Calculated properties

orthorhombic TaMoS₄ in Pmma, orthorhombic, two-dimensional structure, 3 monolayers / HSE06+D3(BJ) / work function 6.21 eV
MoSSe in Pmma, sheet, 1 layer / HSEsol / ionization energy 6.04 eV
monoclinic Cd₃HgS₃Se(010) in Cm, monoclinic, 8.4 Å thick / vdW-DF2 / ionization energy 6.20 eV
Ca2AuZn4Si3 in P-4m2, neutral Si vacancy (8-fold site), 30-atom cell, from the pure elements / DFT-r2SCAN / formation energy 1.20 eV
monoclinic Ti₂CrN₃ in C2/m, monoclinic / DFT-r2SCAN / lattice constant a 12.89 Å / lattice constant b 2.994 Å / lattice constant c 5.908 Å / β of the conventional cell 102.6 °
Fe6GaGe in P-6m2, neutral Ge-on-Fe antisite (site 2 of 2), 24-atom cell / DFT-r2SCAN / mean outward shift of the defect site's first shell of neighbours 0.029 Å / largest shift of a host atom 0.122 Å
V2MoFe in Fm-3m / PET-OMat-S (machine-learned potential) / shear modulus (Hill average) 97.21 GPa / Young's modulus (Hill average) 251.8 GPa / elastic constant C11 379.8 GPa / elastic constant C12 117.4 GPa / elastic constant C44 79.41 GPa / Poisson's ratio (Hill average) 0.295
K2H6SnO6 in R-3, Ba substituting for K, 1 in 8 / mBEEF / theoretical widest gap near the Fermi level 4.449 eV / theoretical gap between filled and empty levels 0.000 eV
monoclinic Ta₃WCu₄Al₄ in Cm, monoclinic, substitutional titanium impurity at the tantalum site (TiTa) (next to 7 Al, 5 Cu, 1 Ta and 3 W), site fraction 1/9 / optPBE-vdW (remark: doubtful: it includes the strain energy of another functional's geometry) / substitution energy -0.06 eV
Sc2N in P63mc, (11-20) surface, 9.6 Å film / DFT-PBEsol / work function 3.05 eV
cubic TaW₂Mo in Fm3̄m, cubic, neutral tungsten monovacancy (VW), supercell size: 32 atoms / optB88-vdW / density of states within about 0.4 eV of the Fermi level 0.578 states/eV per atom
ScZr8 in I4/mmm / DFT-r2SCAN / formation energy 0.05 eV per atom
ScAl2 in P63/mmc, Y substituting for Sc, 1 in 12 / DFT-HSE06 / substitution energy -0.07 eV
YScAgIn in F-43m, neutral Y-on-In antisite, 32-atom cell / DFT-r2SCAN / mean outward shift of the defect site's first shell of neighbours 0.063 Å / largest shift of a host atom 0.182 Å
monoclinic Cd₃Ga₂GeO₈ in Cm, monoclinic, neutral cadmium monovacancy (VCd) (site 3 of 3), supercell size: 28 atoms / TASK / net spin moment of the cell 2.001 μB / largest spin moment on one atom 0.567 μB
tetragonal MnFeSi₂ in P4/mmm, tetragonal, neutral manganese-on-silicon antisite (MnSi), supercell size: 32 atoms / DFT-r2SCAN / spin polarisation near the Fermi level -29.62 % / net spin moment of the cell 7.955 μB / largest spin moment on one atom 2.646 μB
Mn₂AlO₆, slab model of the (101̄0) surface, thickness ≈ 8 Å, indices referred to the ordered cell, Cr substituted for the outermost Mn / DFT-HSE06 (remark: doubtful) / electron affinity 6.58 eV
orthorhombic VRh₅ in Amm2, orthorhombic / DFT-PBEsol / volume 13.3 Å³ per atom
double perovskite Ca₂CoWO₆, neutral oxygen monovacancy (VO) (site 1 of 3), 40 atoms per supercell, pure elements as reference / DFT-r2SCAN / formation energy 5.52 eV
orthorhombic B₃N₂P in C222, orthorhombic, neutral nitrogen monovacancy (VN) (site 1 of 3), supercell size: 72 atoms / DFT-r2SCAN / net spin moment of the cell 1 μB / largest spin moment on one atom 0.075 μB
SnS in P4/m, Sb substituting for S (site 1 of 2), 1 in 16 / DFT-HSE06 (remark: doubtful: it includes the strain energy of another functional's geometry) / substitution energy 1.65 eV
B2 PdIn, substitutional yttrium impurity at the palladium site (YPd), site fraction 1/16 / r2SCAN+SOC / density of states within about 0.4 eV of the Fermi level 0.398 states/eV per atom
tetragonal RhSn₄ in P4/nbm, tetragonal / PET-OMat-S (machine-learned potential) / bulk modulus 54 GPa
monoclinic TaMoS₂Te₂ in Pm, monoclinic, two-dimensional structure, 1 ML / HSE03 / theoretical band gap 0.00 eV